DFT results

formula; system; theory; remark; formation energy with NH3(g) and H2(g) as reference states [eV]
NH2NH on Mo(110) precovered with 1.1 ethylbenzene molecules per nm²; 1.75 nm² cell, PhEt: ethylbenzene; rev-vdW-DF2; this method missed its lab check on clean surfaces; -0.25